* methylated a-SiO2 slab modeling SiOCH, bearing 2.8 Si-CH3 groups and 1.4 OH groups per nm², reaction [C4H12NSi]* + CoCp(CO)2 → [C4H12NSi]Co(C5H5)(CO)* + CO (CoCp(CO)2 = dicarbonyl(cyclopentadienyl)cobalt) at a full inhibitor layer of bis(dimethylamino)dimethylsilane (bound by SiMe2(NMe2)2 + H* → SiC4H12N* + C2H7N; 0.7 per nm²), 1.45 nm² cell: HSE06-D3(BJ)//r²SCAN+rVV10 (remark: not checked against measurements; its electronic state is in doubt; one patch of a glass that a learned potential made; the slab may have a lower form) ΔE‡ relative to the separated reactants 1.09 eV, activation energy Ea referenced to the adsorbed state 1.70 eV
* W (110), bare, reaction [C2H5S]* + Hf(NMe2)4 → NMe2* + [C2H5S]Hf(NMe2)3 (Hf(NMe2)4 = tetrakis(dimethylamido)hafnium) at a full inhibitor layer of ethanethiol (bound by EtSH → C2H5S* + ½ H2; 6.1 per nm²), 1.48 nm² cell: optB88-vdW//r²SCAN+rVV10 (remark: not checked against measurements; from a constrained structure, not a true saddle) ΔE‡ relative to the separated reactants 4.68 eV, activation energy Ea referenced to the adsorbed state 5.39 eV
* bare Ru(0001), reaction Ru(EtCp)2 → C14H17Ru* + H* (by C-H scission; Ru(EtCp)2 = bis(ethylcyclopentadienyl)ruthenium) at a full inhibitor layer of 1-hexyne (bound by BuCCH → C6H9* + ½ H2; 6.3 per nm²), less one molecule per cell,, 1.57 nm² cell: r²SCAN+rVV10 (remark: not checked against measurements) ΔE‡ relative to the separated reactants 2.01 eV, activation energy Ea referenced to the adsorbed state 2.65 eV, shift of the transition-state energy by the inhibitor, inhibited less uninhibited surface, each at its best site 4.30 eV, reaction energy from the separated reactants to the adsorbed products 1.79 eV
* a-Si3N4 with 4.3 NH2/nm² and 4.3 NH/nm², reaction Mo(CO)6 → Mo(CO)5* + CO at a full inhibitor layer of 2,2,6,6-tetramethyl-3,5-heptanedione (enol) (bound by Hthd + NH2* → C11H19O2* + NH3; 1.7 per nm²), less one molecule per cell,, 1.16 nm² cell: ωB97M-V//r²SCAN+rVV10 (remark: not checked against measurements; its edge-sharing tetrahedra may be unusually reactive; one patch of a glass that a learned potential made; the reference layer relaxed to a lower form; the slab has a lower form) ΔE‡ relative to the separated reactants 0.45 eV, activation energy Ea referenced to the adsorbed state 1.20 eV, shift of the transition-state energy by the inhibitor, inhibited less uninhibited surface, each at its best site -0.12 eV, reaction energy from the separated reactants to the adsorbed products 0.08 eV, E(separated products) − E(separated reactants) 0.20 eV
* amorphous HfO2 surface bearing 6.7 OH groups per nm², reaction [C5H13O2Si]* + Hf(NEtMe)4 → NEtMe* + [C5H13O2Si]Hf(NEtMe)3* (Hf(NEtMe)4 = tetrakis(ethylmethylamido)hafnium) at a full inhibitor layer of trimethoxy(propyl)silane (bound by Si(nPr)(OMe)3 + H* → SiC5H13O2* + CH4O; 2.5 per nm²), 1.19 nm² cell: optB88-vdW//r²SCAN+rVV10 (remark: not checked against measurements; from a constrained structure, not a true saddle; one patch of a glass that a learned potential made) ΔE‡ relative to the separated reactants 1.64 eV, activation energy Ea referenced to the adsorbed state 2.69 eV
* bare noncrystalline Al2O3, reaction MoO2Cl2 → MoO2Cl* + Cl* at a full inhibitor layer of (dimethylamino)trimethylsilane (bound by SiMe3(NMe2) → SiC4H12N* + CH3*; 0.9 per nm²), 1.11 nm² cell: optB88-vdW//r²SCAN+rVV10 (remark: not checked against measurements; one patch of a glass that a learned potential made) ΔE‡ relative to the separated reactants -0.51 eV, activation energy Ea referenced to the adsorbed state 1.26 eV, reaction energy from the separated reactants to the adsorbed products -1.17 eV